Computed values

Crystal  Symmetry  System  Functional  Result
Ta2Hf3S2Se8  Cm  biaxially strained by +2% in the (010) plane  PBE+D3(BJ)  DOS near E_F (about ±0.4 eV) 0.315 states/eV per atom; E_strain 4.868 meV atom⁻¹; mean in-plane stress (negative in compression) 1.726 GPa
GeSi2C2Sn  P3m1  [11-20] axis strained uniaxially by +0.8%  PBEsol  DOS near E_F (about ±0.4 eV) 0.133 states/eV per atom; E_strain 0.431 meV atom⁻¹; σ (uniaxial, tension positive) 1.202 GPa